Relaxed structures from a DFT study of the reaction N-Zr(NMe2)3* + NH3 + NH3 → N-Zr(NH2)(NMe2)2* + HNMe2 + NH3 (co-reactant's ligand exchange; following N-H* + Zr(NMe2)4 → N-Zr(NMe2)3* + HNMe2; the grafted Zr is bonded to one NH and one NH2 of the surface) on β-Si3N4(0001) with 6.0 NH2 and 6.0 NH per nm²

They can include metastable forms, forms that only their symmetry keeps from distorting, and reference structures, such as a clean host or a free molecule. Many lattices were held, and may come from another functional. Learned potentials proposed many of the starting structures, and made any amorphous part.

A slab (6 C, 68 H, 74 N, 45 Si and 1 Zr atoms), relaxed in r2SCAN+rVV10 with the first 60 atoms held:
194
Lattice="13.1581 0 0 -6.5791 11.3953 0 0 0 27.5" pbc="T T F"
H 10.907 0.976 6
H 6.859 1.361 6
H 1.971 1.461 6
H 4.328 4.775 6
H 0.28 5.159 6
H 8.55 5.26 6
H -2.251 8.573 6
H 6.859 8.958 6
H 1.971 9.058 6
H 4.546 1.866 6.36
H -0.657 2.727 6.36
H 9.268 3.005 6.359
H -2.033 5.664 6.36
H 5.922 6.525 6.36
H 2.69 6.803 6.359
H 4.546 9.463 6.36
H -0.657 10.323 6.36
H -3.89 10.602 6.359
N 8.772 0 7.197
Si 10.487 0.212 7.197
Si 7.731 1.378 7.197
Si 1.52 2.207 7.197
N -0.203 2.392 7.197
N 4.609 2.426 7.197
N 8.752 2.779 7.197
N 2.193 3.798 7.197
Si 3.908 4.011 7.197
Si 1.152 5.177 7.197
Si 8.099 6.006 7.197
N -1.97 6.225 7.197
N 6.376 6.19 7.197
N 2.173 6.577 7.197
N -4.386 7.597 7.197
Si -2.672 7.809 7.197
Si 7.731 8.975 7.197
Si 1.52 9.804 7.197
N -0.203 9.989 7.197
N 4.609 10.023 7.197
N -4.406 10.375 7.197
N 4.386 0 8.649
N 10.985 1.02 8.649
N 1.97 1.372 8.649
N 6.782 1.406 8.649
Si 5.059 1.591 8.649
Si -1.152 2.42 8.649
Si 9.251 3.586 8.649
N -2.193 3.798 8.649
N 4.406 4.818 8.649
N 0.203 5.205 8.649
N 8.549 5.171 8.649
Si -1.52 5.39 8.649
Si 5.427 6.218 8.649
Si 2.672 7.384 8.649
N 4.386 7.597 8.649
N -2.173 8.617 8.649
N 1.97 8.969 8.649
N 6.782 9.003 8.649
Si 5.059 9.188 8.649
Si -1.152 10.017 8.649
Si -3.908 11.183 8.649
N 8.772 0.002 10.129
Si 10.494 0.2 10.099
Si 7.737 1.391 10.101
Si 1.505 2.209 10.102
N -0.22 2.395 10.097
N 4.614 2.413 10.094
N 8.759 2.793 10.096
N 2.189 3.799 10.132
Si 3.911 4 10.102
Si 1.155 5.189 10.113
Si 8.086 6.007 10.102
N -1.96 6.209 10.098
N 6.363 6.188 10.094
N 2.18 6.588 10.09
N -4.384 7.597 10.132
Si -2.663 7.796 10.101
Si 7.74 8.988 10.101
Si 1.505 9.806 10.095
N -0.22 9.991 10.093
N 4.619 10.011 10.093
N -4.399 10.391 10.096
Si 2.678 7.399 11.542
N 1.956 8.971 11.541
N 4.382 0.004 11.648
N 10.994 1.001 11.553
N 1.944 1.378 11.558
N 6.791 1.424 11.555
Si 5.07 1.593 11.557
Si -1.164 2.41 11.557
Si 9.244 3.603 11.557
N 4.413 4.798 11.553
N 0.219 5.231 11.581
N 8.53 5.175 11.558
Si -1.501 5.385 11.562
Si 5.417 6.201 11.555
N 4.394 7.595 11.634
N -2.163 8.596 11.556
N 6.797 9.018 11.556
Si 5.078 9.18 11.55
Si -1.167 10.01 11.552
Si -3.917 11.202 11.559
N 10.963 3.799 11.651
N -0.159 2.431 12.942
N 4.567 2.457 12.944
N 8.753 2.727 12.942
N -2.034 6.238 12.949
N 6.416 6.21 12.941
N 2.212 6.523 12.922
N -0.154 10.031 12.927
N 4.555 10.037 12.931
N -4.401 10.316 12.937
Si 10.475 0.216 13.007
Si 7.723 1.364 13.013
Si 1.538 2.219 13.022
Si 3.897 4.032 13.023
Si 8.108 6.006 13.021
Si -2.688 7.822 13.015
Si 7.722 8.959 13.019
Si 1.542 9.812 12.993
Si 1.158 5.183 13.059
N 8.771 0.004 13.162
N 2.192 3.804 13.173
N 8.768 7.594 13.182
H 4.129 1.826 13.618
H 9.52 2.665 13.614
H -0.52 3.07 13.649
H -2.517 5.608 13.595
H 2.984 6.47 13.59
H 6.064 6.867 13.638
H 4.14 9.408 13.619
H -3.646 10.276 13.623
H -0.482 10.73 13.595
H -0.572 5.883 14.334
N 10.917 1.104 14.415
N 6.732 1.285 14.437
N 2.101 1.378 14.415
N 4.299 4.932 14.436
N 8.678 5.174 14.429
H 1.708 8.001 14.388
N -2.217 8.728 14.41
N 6.723 8.896 14.43
N 2.067 8.952 14.398
H 6.052 2.028 14.547
H 8.37 4.217 14.547
N 0.256 5.302 14.53
H -1.223 8.912 14.465
H 6.056 9.648 14.547
H 1.791 0.426 14.556
H 11.903 1.279 14.559
H 5.27 5.094 14.659
H 3.739 4.678 15.248
H 1.744 9.434 15.236
H 10.478 0.777 15.266
H 7.281 1.17 15.282
H 2.092 1.913 15.272
H 8.575 5.7 15.288
H -2.555 8.333 15.279
H 7.247 8.739 15.282
H -1.597 3.215 15.777
H -0.352 10.419 16.016
H -2.171 5.937 16.211
H 2.765 7.483 16.213
Zr 0.665 5.366 16.562
H -0.484 8.937 16.727
N 0.039 9.819 16.74
C -1.464 3.001 16.839
H 11.927 1.924 16.941
H 3.434 2.583 16.915
N 2.038 7.346 16.914
H 1.456 8.188 16.889
N 2.557 4.504 17.145
H 1.665 2.589 17.17
H 4.019 6.053 17.22
C -2.056 6.419 17.191
H -2.731 7.298 17.198
H 10.718 3.16 17.333
C 2.602 3.078 17.446
N -0.428 3.823 17.405
H 4.66 4.434 17.356
N -0.68 6.805 17.434
C 3.803 5.069 17.637
H -0.168 10.267 17.626
H 2.508 7.329 17.813
H -2.445 5.714 17.947
H 2.765 2.89 18.522
H 3.83 5.143 18.74
C -0.311 3.63 18.831
C -0.563 7.38 18.755
H -1.197 8.277 18.877
H 0.467 7.686 18.97
H -0.044 2.59 19.088
H 0.474 4.274 19.251
H -1.251 3.862 19.36
H -0.87 6.679 19.553

A slab (6 C, 68 H, 74 N, 45 Si and 1 Zr atoms), relaxed in r2SCAN+rVV10 with the first 60 atoms held:
194
Lattice="13.1581 0 0 -6.5791 11.3953 0 0 0 27.5" pbc="T T F"
H 10.907 0.976 6
H 6.859 1.361 6
H 1.971 1.461 6
H 4.328 4.775 6
H 0.28 5.159 6
H 8.55 5.26 6
H -2.251 8.573 6
H 6.859 8.958 6
H 1.971 9.058 6
H 4.546 1.866 6.36
H -0.657 2.727 6.36
H 9.268 3.005 6.359
H -2.033 5.664 6.36
H 5.922 6.525 6.36
H 2.69 6.803 6.359
H 4.546 9.463 6.36
H -0.657 10.323 6.36
H -3.89 10.602 6.359
N 8.772 0 7.197
Si 10.487 0.212 7.197
Si 7.731 1.378 7.197
Si 1.52 2.207 7.197
N -0.203 2.392 7.197
N 4.609 2.426 7.197
N 8.752 2.779 7.197
N 2.193 3.798 7.197
Si 3.908 4.011 7.197
Si 1.152 5.177 7.197
Si 8.099 6.006 7.197
N -1.97 6.225 7.197
N 6.376 6.19 7.197
N 2.173 6.577 7.197
N -4.386 7.597 7.197
Si -2.672 7.809 7.197
Si 7.731 8.975 7.197
Si 1.52 9.804 7.197
N -0.203 9.989 7.197
N 4.609 10.023 7.197
N -4.406 10.375 7.197
N 4.386 0 8.649
N 10.985 1.02 8.649
N 1.97 1.372 8.649
N 6.782 1.406 8.649
Si 5.059 1.591 8.649
Si -1.152 2.42 8.649
Si 9.251 3.586 8.649
N -2.193 3.798 8.649
N 4.406 4.818 8.649
N 0.203 5.205 8.649
N 8.549 5.171 8.649
Si -1.52 5.39 8.649
Si 5.427 6.218 8.649
Si 2.672 7.384 8.649
N 4.386 7.597 8.649
N -2.173 8.617 8.649
N 1.97 8.969 8.649
N 6.782 9.003 8.649
Si 5.059 9.188 8.649
Si -1.152 10.017 8.649
Si -3.908 11.183 8.649
N 8.772 0.002 10.131
Si 10.494 0.202 10.101
Si 7.737 1.39 10.101
Si 1.505 2.21 10.1
N -0.22 2.396 10.096
N 4.615 2.411 10.094
N 8.76 2.792 10.095
N 2.19 3.8 10.13
Si 3.911 3.998 10.101
Si 1.156 5.191 10.113
Si 8.085 6.007 10.1
N -1.959 6.209 10.099
N 6.362 6.191 10.092
N 2.178 6.591 10.091
N -4.383 7.596 10.134
Si -2.662 7.795 10.102
Si 7.74 8.987 10.101
Si 1.505 9.806 10.098
N -0.221 9.989 10.096
N 4.62 10.014 10.092
N -4.398 10.389 10.093
N 4.415 4.798 11.549
Si 5.411 6.205 11.549
Si 2.673 7.403 11.547
N 1.955 8.975 11.547
N 10.995 1.005 11.555
N 1.946 1.377 11.552
N 6.793 1.419 11.557
Si 5.071 1.588 11.556
Si -1.162 2.413 11.557
Si 9.247 3.602 11.554
N 0.222 5.23 11.584
N 8.529 5.174 11.556
Si -1.496 5.388 11.563
N 4.39 7.6 11.631
N -2.163 8.59 11.56
N 6.796 9.015 11.553
Si 5.078 9.184 11.55
Si -1.165 10.003 11.558
Si -3.917 11.2 11.555
N -2.193 3.802 11.653
N -2.196 11.394 11.651
N -0.155 2.433 12.941
N 4.568 2.453 12.941
N 8.761 2.721 12.937
N 6.41 6.221 12.932
N 2.206 6.528 12.926
N -0.152 10.019 12.937
N 4.565 10.045 12.934
N -4.409 10.315 12.932
Si 10.481 0.222 13.012
Si 7.726 1.361 13.014
Si 1.543 2.218 13.015
Si 3.904 4.031 13.021
Si 8.098 6.006 13.012
N -2.029 6.239 12.956
Si -2.69 7.823 13.023
Si 7.719 8.956 13.017
Si 1.544 9.809 13.006
Si 1.165 5.18 13.061
N 8.777 0.002 13.175
N 2.199 3.801 13.167
N 8.765 7.589 13.188
H 4.121 1.823 13.611
H 9.527 2.662 13.61
H -0.507 3.082 13.643
H -2.519 5.6 13.586
H 2.966 6.496 13.606
H 6.058 6.88 13.626
H 4.138 9.41 13.611
H -3.646 10.273 13.609
H -0.489 10.705 13.614
N 10.926 1.12 14.422
N 6.736 1.298 14.44
N 2.107 1.368 14.399
N 4.311 4.928 14.427
N 8.633 5.146 14.419
H -0.542 5.866 14.372
N -2.265 8.739 14.412
N 6.718 8.889 14.427
N 2.115 8.967 14.401
H 1.796 0.417 14.541
H 6.034 2.026 14.518
H 8.319 4.184 14.478
N 0.278 5.266 14.543
H 1.746 8.032 14.524
H 11.913 1.299 14.555
H 5.279 5.111 14.644
H -1.311 8.999 14.605
H 6.049 9.638 14.554
H 3.749 4.7 15.246
H 10.499 0.785 15.277
H 7.285 1.242 15.291
H 2.133 1.899 15.257
H 8.434 5.642 15.28
H -2.79 8.582 15.259
H 7.216 8.687 15.284
H 2.035 9.494 15.261
H -2.463 5.934 15.734
H -1.476 3.258 16.011
H -0.136 10.403 16.031
H 2.471 7.477 16.5
Zr 0.756 5.375 16.572
H -1.014 7.666 16.645
H 3.494 2.539 16.804
C -2.45 6.215 16.786
N -0.291 9.736 16.783
H 0.529 9.124 16.86
H -3.27 6.927 16.968
H -0.869 1.964 17.065
H 1.731 2.528 17.095
C -1.253 3.001 17.05
N 2.607 4.448 17.099
N 1.669 7.254 17.089
H 4.722 4.535 17.244
N -1.151 6.784 17.151
C 2.671 3.02 17.362
H -2.628 5.319 17.383
H 3.897 6.097 17.372
H 10.946 2.986 17.601
N -0.305 3.928 17.624
C 3.821 5.042 17.633
H -0.361 10.273 17.64
H 1.999 7.413 18.039
H 2.856 2.81 18.43
C -1.127 7.13 18.576
H 3.868 4.954 18.733
H -0.184 7.622 18.816
H -1.951 7.807 18.84
C -0.065 3.656 19.019
H 0.295 2.625 19.182
H -1.221 6.216 19.169
H 0.7 4.332 19.423
H -0.976 3.774 19.634

A slab (6 C, 68 H, 74 N, 45 Si and 1 Zr atoms), relaxed in r2SCAN+rVV10 with the first 60 atoms held:
194
Lattice="13.1581 0 0 -6.5791 11.3953 0 0 0 27.5" pbc="T T F"
H 10.907 0.976 6
H 6.859 1.361 6
H 1.971 1.461 6
H 4.328 4.775 6
H 0.28 5.159 6
H 8.55 5.26 6
H -2.251 8.573 6
H 6.859 8.958 6
H 1.971 9.058 6
H 4.546 1.866 6.36
H -0.657 2.727 6.36
H 9.268 3.005 6.359
H -2.033 5.664 6.36
H 5.922 6.525 6.36
H 2.69 6.803 6.359
H 4.546 9.463 6.36
H -0.657 10.323 6.36
H -3.89 10.602 6.359
N 8.772 0 7.197
Si 10.487 0.212 7.197
Si 7.731 1.378 7.197
Si 1.52 2.207 7.197
N -0.203 2.392 7.197
N 4.609 2.426 7.197
N 8.752 2.779 7.197
N 2.193 3.798 7.197
Si 3.908 4.011 7.197
Si 1.152 5.177 7.197
Si 8.099 6.006 7.197
N -1.97 6.225 7.197
N 6.376 6.19 7.197
N 2.173 6.577 7.197
N -4.386 7.597 7.197
Si -2.672 7.809 7.197
Si 7.731 8.975 7.197
Si 1.52 9.804 7.197
N -0.203 9.989 7.197
N 4.609 10.023 7.197
N -4.406 10.375 7.197
N 4.386 0 8.649
N 10.985 1.02 8.649
N 1.97 1.372 8.649
N 6.782 1.406 8.649
Si 5.059 1.591 8.649
Si -1.152 2.42 8.649
Si 9.251 3.586 8.649
N -2.193 3.798 8.649
N 4.406 4.818 8.649
N 0.203 5.205 8.649
N 8.549 5.171 8.649
Si -1.52 5.39 8.649
Si 5.427 6.218 8.649
Si 2.672 7.384 8.649
N 4.386 7.597 8.649
N -2.173 8.617 8.649
N 1.97 8.969 8.649
N 6.782 9.003 8.649
Si 5.059 9.188 8.649
Si -1.152 10.017 8.649
Si -3.908 11.183 8.649
N 8.772 0.002 10.132
Si 10.493 0.201 10.1
Si 7.736 1.392 10.106
Si 1.505 2.21 10.102
N -0.222 2.392 10.096
N 4.619 2.411 10.097
N 8.759 2.794 10.097
N 2.192 3.798 10.128
Si 3.913 3.996 10.103
Si 1.157 5.19 10.11
Si 8.083 6.008 10.1
N -1.962 6.212 10.093
N 6.359 6.187 10.095
N 2.179 6.591 10.092
N 8.77 7.597 10.129
Si -2.668 7.795 10.098
Si 7.738 8.988 10.101
Si 1.508 9.806 10.1
N -0.217 9.992 10.093
N 4.617 10.011 10.092
N -4.399 10.39 10.094
N -2.177 8.605 11.548
Si 5.074 9.174 11.545
Si -1.17 10.007 11.543
N 4.384 0.001 11.648
N 10.991 1.001 11.557
N 1.946 1.376 11.555
N 6.798 1.423 11.567
Si 5.075 1.589 11.562
Si -1.165 2.412 11.557
Si 9.247 3.609 11.554
N 4.414 4.79 11.558
N 0.221 5.226 11.568
N 8.531 5.181 11.557
Si -1.494 5.389 11.554
Si 5.412 6.198 11.555
Si 2.667 7.399 11.551
N 4.387 7.591 11.634
N 1.954 8.977 11.553
N 6.794 9.02 11.554
Si -3.916 11.202 11.554
N -2.194 3.804 11.654
N -0.163 2.429 12.939
N 4.548 2.441 12.948
N 8.749 2.736 12.937
N 6.417 6.217 12.938
N -2.033 6.26 12.924
N 2.192 6.526 12.93
N -0.158 10.002 12.92
N 4.551 10.029 12.924
N -4.403 10.321 12.936
Si 10.476 0.207 13.007
Si 7.732 1.368 13.035
Si 1.534 2.213 13.02
Si 3.889 4.022 13.026
Si 8.109 6.019 13.013
Si -2.691 7.834 13.01
Si 7.715 8.967 13.02
Si 1.537 9.805 13.016
Si 1.146 5.176 13.059
N 8.772 0 13.181
N 2.186 3.8 13.173
N -4.392 7.606 13.181
H 4.083 1.818 13.613
H -0.498 3.101 13.626
H -2.462 5.633 13.602
H 2.951 6.489 13.611
H 6.066 6.88 13.63
H 4.136 9.394 13.608
H -3.656 10.296 13.63
H 9.47 2.739 13.655
H -0.607 10.497 13.681
H -0.496 5.991 14.337
N 10.984 1.04 14.44
N 2.076 1.38 14.43
N 4.331 4.915 14.428
N 8.659 5.191 14.44
N -2.227 8.711 14.431
N 6.716 8.899 14.427
N 2.066 8.978 14.427
H 1.765 0.421 14.52
N 6.855 1.469 14.523
H 6.008 2.028 14.484
N 0.207 5.257 14.488
H 11.99 1.07 14.573
H 8.287 4.259 14.584
H 5.308 5.103 14.601
H 1.756 8.027 14.574
H -1.233 8.749 14.624
H 6.036 9.637 14.553
H 6.679 0.613 15.032
H 11.161 2.905 15.175
H 10.531 0.683 15.275
H 1.834 1.908 15.267
H -2.549 4.427 15.334
H 3.835 4.66 15.273
H 8.548 5.75 15.279
H -2.714 8.388 15.259
H 7.217 8.712 15.287
H 2.089 9.506 15.289
N -2.053 3.688 15.837
H 2.743 6.7 15.769
H 7.956 2.324 16.246
H 10.401 3.363 16.511
Zr 0.056 4.729 16.503
H 0.181 0.737 16.818
C 2.715 6.652 16.857
H -0.273 7.673 17.04
H 11.945 1.8 17.099
N 8.433 2.679 17.081
N 0.658 2.785 17.124
H 2.417 1.59 17.243
H 3.726 6.363 17.197
H 2.543 7.675 17.245
H 7.945 3.529 17.35
N 1.709 5.729 17.307
C -0.173 1.625 17.377
H 2.671 3.339 17.434
H -2.001 7.934 17.363
N -1.341 5.925 17.524
C 1.987 2.518 17.66
C -1.113 7.346 17.664
H 8.247 2.011 17.823
H -3.43 5.95 17.93
H 10.561 4.432 18.318
C -2.481 5.519 18.308
H -0.158 1.341 18.444
H -0.888 7.637 18.706
H 1.965 2.381 18.755
C 1.741 5.618 18.753
H 0.954 4.944 19.118
H 2.703 5.217 19.115
H 1.588 6.595 19.242
H -2.391 5.845 19.359

A slab (6 C, 68 H, 74 N, 45 Si and 1 Zr atoms), relaxed in r2SCAN+rVV10 with the first 60 atoms held:
194
Lattice="13.1581 0 0 -6.5791 11.3953 0 0 0 27.5" pbc="T T F"
H 10.907 0.976 6
H 6.859 1.361 6
H 1.971 1.461 6
H 4.328 4.775 6
H 0.28 5.159 6
H 8.55 5.26 6
H -2.251 8.573 6
H 6.859 8.958 6
H 1.971 9.058 6
H 4.546 1.866 6.36
H -0.657 2.727 6.36
H 9.268 3.005 6.359
H -2.033 5.664 6.36
H 5.922 6.525 6.36
H 2.69 6.803 6.359
H 4.546 9.463 6.36
H -0.657 10.323 6.36
H -3.89 10.602 6.359
N 8.772 0 7.197
Si 10.487 0.212 7.197
Si 7.731 1.378 7.197
Si 1.52 2.207 7.197
N -0.203 2.392 7.197
N 4.609 2.426 7.197
N 8.752 2.779 7.197
N 2.193 3.798 7.197
Si 3.908 4.011 7.197
Si 1.152 5.177 7.197
Si 8.099 6.006 7.197
N -1.97 6.225 7.197
N 6.376 6.19 7.197
N 2.173 6.577 7.197
N -4.386 7.597 7.197
Si -2.672 7.809 7.197
Si 7.731 8.975 7.197
Si 1.52 9.804 7.197
N -0.203 9.989 7.197
N 4.609 10.023 7.197
N -4.406 10.375 7.197
N 4.386 0 8.649
N 10.985 1.02 8.649
N 1.97 1.372 8.649
N 6.782 1.406 8.649
Si 5.059 1.591 8.649
Si -1.152 2.42 8.649
Si 9.251 3.586 8.649
N -2.193 3.798 8.649
N 4.406 4.818 8.649
N 0.203 5.205 8.649
N 8.549 5.171 8.649
Si -1.52 5.39 8.649
Si 5.427 6.218 8.649
Si 2.672 7.384 8.649
N 4.386 7.597 8.649
N -2.173 8.617 8.649
N 1.97 8.969 8.649
N 6.782 9.003 8.649
Si 5.059 9.188 8.649
Si -1.152 10.017 8.649
Si -3.908 11.183 8.649
N 8.772 0.001 10.133
Si 10.493 0.2 10.1
Si 7.736 1.39 10.103
Si 1.506 2.209 10.103
N -0.221 2.393 10.095
N 4.617 2.412 10.094
N 8.76 2.792 10.096
N 2.191 3.798 10.129
Si 3.912 3.997 10.102
Si 1.157 5.19 10.108
Si 8.084 6.007 10.1
N -1.963 6.211 10.094
N 6.36 6.187 10.094
N 2.18 6.591 10.091
N -4.386 7.597 10.133
Si -2.665 7.797 10.101
Si 7.739 8.989 10.102
Si 1.505 9.805 10.101
N -0.219 9.99 10.094
N 4.619 10.012 10.093
N -4.399 10.39 10.095
Si 5.076 9.177 11.549
N 4.383 0.001 11.644
N 10.993 1.003 11.557
N 1.944 1.375 11.557
N 6.794 1.424 11.559
Si 5.072 1.588 11.559
Si -1.163 2.413 11.555
Si 9.246 3.604 11.555
N 4.412 4.794 11.556
N 0.22 5.226 11.566
N 8.529 5.175 11.556
Si -1.497 5.388 11.554
Si 5.412 6.2 11.554
Si 2.67 7.4 11.55
N 4.389 7.594 11.634
N -2.169 8.602 11.553
N 1.953 8.974 11.555
N 6.795 9.02 11.556
Si -1.165 10.009 11.553
Si -3.915 11.2 11.557
N -2.195 3.802 11.654
N -0.163 2.432 12.94
N 4.552 2.447 12.939
N 8.754 2.725 12.939
N 6.416 6.218 12.937
N -2.04 6.254 12.925
N 2.197 6.523 12.928
N -0.159 10.024 12.932
N 4.551 10.032 12.93
N -4.402 10.32 12.939
Si 10.476 0.211 13.005
Si 7.72 1.362 13.023
Si 1.536 2.213 13.022
Si 3.89 4.022 13.022
Si 1.15 5.176 13.049
Si 8.109 6.016 13.009
Si -2.689 7.834 13.016
Si 7.719 8.965 13.022
Si 1.533 9.806 13.017
N 8.775 0.002 13.186
N 2.186 3.801 13.176
N 8.766 7.6 13.182
H 4.127 1.819 13.625
H 9.494 2.702 13.636
H -0.504 3.101 13.628
H -2.447 5.626 13.615
H 2.956 6.482 13.608
H 6.074 6.894 13.621
H 4.122 9.398 13.606
H -3.649 10.278 13.627
H -0.503 10.692 13.623
H -0.497 6.022 14.292
N 10.993 1.054 14.442
N 6.723 1.297 14.427
N 2.075 1.384 14.433
N 4.331 4.917 14.427
N 8.635 5.171 14.442
N -2.238 8.722 14.425
N 6.717 8.889 14.428
N 2.083 8.968 14.421
H 1.781 0.421 14.533
H 12.005 1.128 14.506
H 8.221 4.249 14.545
N 0.196 5.281 14.47
H 1.758 8.017 14.537
H -1.251 8.912 14.546
H 6.029 2.02 14.557
H 5.308 5.117 14.586
H 6.034 9.624 14.552
H 10.638 0.584 15.27
H 7.197 1.065 15.29
H 1.861 1.916 15.272
H 3.856 4.636 15.275
H 8.457 5.727 15.273
H -2.632 8.344 15.278
H 7.22 8.704 15.287
H 1.995 9.488 15.286
H 11.076 2.884 15.369
H 10.374 4.354 15.46
H 2.7 6.639 15.859
N -2.137 3.729 15.951
Zr -0.059 4.851 16.474
H 0.181 0.832 16.791
H 10.567 3.45 16.827
C 2.652 6.609 16.948
H -3.424 6.999 16.962
H 11.879 1.797 17.077
N 0.532 2.897 17.142
H 2.317 1.739 17.244
H -1.536 8.368 17.213
H 9.805 5.269 17.34
N -1.469 6.245 17.303
H 3.631 6.25 17.314
H 2.55 7.649 17.315
C -0.233 1.687 17.36
N 1.572 5.77 17.398
H 2.538 3.491 17.452
H 0.077 7.681 17.477
C -2.891 6.23 17.558
C 1.871 2.655 17.67
C -0.98 7.557 17.715
H -0.211 1.378 18.423
H -3.12 6.468 18.614
H 1.857 2.503 18.764
C 1.566 5.683 18.843
H -1.112 7.722 18.799
N 10.452 3.294 18.974
H -2.017 4.038 19.055
H 0.738 5.054 19.197
H 2.499 5.244 19.234
H 1.45 6.675 19.313
H 10.864 2.469 19.395
H 9.667 3.565 19.556

A slab (6 C, 68 H, 74 N, 45 Si and 1 Zr atoms), relaxed in r2SCAN+rVV10 with the first 60 atoms held:
194
Lattice="13.1581 0 0 -6.5791 11.3953 0 0 0 27.5" pbc="T T F"
H 10.907 0.976 6
H 6.859 1.361 6
H 1.971 1.461 6
H 4.328 4.775 6
H 0.28 5.159 6
H 8.55 5.26 6
H -2.251 8.573 6
H 6.859 8.958 6
H 1.971 9.058 6
H 4.546 1.866 6.36
H -0.657 2.727 6.36
H 9.268 3.005 6.359
H -2.033 5.664 6.36
H 5.922 6.525 6.36
H 2.69 6.803 6.359
H 4.546 9.463 6.36
H -0.657 10.323 6.36
H -3.89 10.602 6.359
N 8.772 0 7.197
Si 10.487 0.212 7.197
Si 7.731 1.378 7.197
Si 1.52 2.207 7.197
N -0.203 2.392 7.197
N 4.609 2.426 7.197
N 8.752 2.779 7.197
N 2.193 3.798 7.197
Si 3.908 4.011 7.197
Si 1.152 5.177 7.197
Si 8.099 6.006 7.197
N -1.97 6.225 7.197
N 6.376 6.19 7.197
N 2.173 6.577 7.197
N -4.386 7.597 7.197
Si -2.672 7.809 7.197
Si 7.731 8.975 7.197
Si 1.52 9.804 7.197
N -0.203 9.989 7.197
N 4.609 10.023 7.197
N -4.406 10.375 7.197
N 4.386 0 8.649
N 10.985 1.02 8.649
N 1.97 1.372 8.649
N 6.782 1.406 8.649
Si 5.059 1.591 8.649
Si -1.152 2.42 8.649
Si 9.251 3.586 8.649
N -2.193 3.798 8.649
N 4.406 4.818 8.649
N 0.203 5.205 8.649
N 8.549 5.171 8.649
Si -1.52 5.39 8.649
Si 5.427 6.218 8.649
Si 2.672 7.384 8.649
N 4.386 7.597 8.649
N -2.173 8.617 8.649
N 1.97 8.969 8.649
N 6.782 9.003 8.649
Si 5.059 9.188 8.649
Si -1.152 10.017 8.649
Si -3.908 11.183 8.649
N 8.772 0.001 10.135
Si 10.493 0.2 10.1
Si 7.737 1.391 10.103
Si 1.505 2.21 10.099
N -0.221 2.395 10.094
N 4.617 2.413 10.094
N 8.761 2.793 10.096
N 2.191 3.799 10.129
Si 3.912 3.998 10.103
Si 1.156 5.19 10.112
Si 8.084 6.008 10.1
N -1.961 6.211 10.096
N 6.36 6.187 10.096
N 2.178 6.592 10.093
N -4.385 7.596 10.134
Si -2.663 7.797 10.101
Si 7.739 8.987 10.101
Si 1.506 9.805 10.1
N -0.218 9.991 10.092
N 4.618 10.011 10.093
N -4.399 10.388 10.092
N 1.945 1.373 11.549
Si 5.074 9.174 11.548
N 4.385 0.002 11.641
N 10.995 1.004 11.556
N 6.796 1.428 11.559
Si 5.073 1.59 11.559
Si -1.162 2.415 11.554
Si 9.248 3.605 11.554
N 4.412 4.793 11.558
N 0.221 5.227 11.574
N 8.53 5.176 11.557
Si -1.494 5.391 11.558
Si 5.41 6.199 11.556
Si 2.665 7.398 11.554
N 4.385 7.591 11.637
N -2.164 8.6 11.553
N 1.953 8.975 11.554
N 6.794 9.016 11.554
Si -1.164 10.01 11.552
Si -3.913 11.199 11.551
N -2.193 3.804 11.656
N -0.16 2.431 12.936
N 4.556 2.447 12.941
N 8.76 2.727 12.94
N 6.415 6.218 12.938
N -2.031 6.256 12.937
N 2.189 6.524 12.936
N -0.155 10.033 12.929
N 4.55 10.03 12.928
N -4.397 10.314 12.929
Si 10.481 0.211 13.005
Si 7.723 1.366 13.023
Si 1.538 2.209 13.012
Si 3.891 4.021 13.026
Si 8.106 6.017 13.009
Si -2.687 7.837 13.016
Si 7.72 8.963 13.017
Si 1.537 9.815 13.012
Si 1.148 5.17 13.064
N 8.779 0.009 13.182
N 2.188 3.796 13.173
N 8.769 7.599 13.184
H 4.128 1.819 13.625
H 9.508 2.691 13.629
H -0.497 3.103 13.624
H -2.481 5.624 13.598
H 2.952 6.484 13.614
H 6.068 6.887 13.627
H 4.117 9.398 13.604
H -3.639 10.269 13.612
H -0.496 10.709 13.614
N 11.002 1.047 14.444
N 6.726 1.3 14.428
N 2.079 1.36 14.407
N 4.32 4.915 14.433
N 8.639 5.167 14.437
H -0.513 5.929 14.37
N -2.24 8.748 14.41
N 6.72 8.9 14.425
N 2.086 8.976 14.414
H 1.783 0.394 14.478
H 12.014 1.126 14.506
H 8.259 4.229 14.518
N 0.224 5.226 14.511
H 1.753 8.026 14.509
H -1.258 8.952 14.537
H 6.029 9.631 14.53
H 6.03 2.022 14.555
H 5.291 5.113 14.62
H 10.651 0.576 15.274
H 7.205 1.079 15.291
H 1.845 1.865 15.256
H 3.803 4.675 15.27
H 8.425 5.697 15.277
H -2.663 8.432 15.272
H 7.227 8.749 15.288
H 1.982 9.484 15.283
H 11.085 2.848 15.378
H 10.491 4.356 15.35
H 2.32 6.716 15.803
N -2.082 3.728 15.908
H -2.587 6.256 16.179
Zr 0.117 4.644 16.516
H 10.538 3.55 16.764
C 2.581 6.551 16.848
H 3.677 6.428 16.894
H -0.189 0.687 16.978
H 2.109 1.199 17.137
N 0.568 2.659 17.169
H 2.669 2.882 17.218
C -2.381 6.489 17.227
H 11.746 1.918 17.347
H -2.328 7.589 17.309
N 1.883 5.394 17.369
H 2.34 7.468 17.415
C -0.38 1.624 17.535
C 1.891 2.195 17.558
N -1.152 5.88 17.687
H -3.263 6.177 17.82
H -0.303 1.363 18.607
H 1.985 2.086 18.653
H -2.257 4.284 18.722
H 3.423 4.768 18.687
C 2.368 5.094 18.698
N 10.189 3.562 18.858
H -0.555 7.527 18.893
C -0.785 6.45 18.968
H 1.782 4.299 19.167
H 10.61 2.836 19.429
H 9.443 3.971 19.41
H 0.089 5.951 19.388
H 2.321 5.98 19.356
H -1.605 6.355 19.704
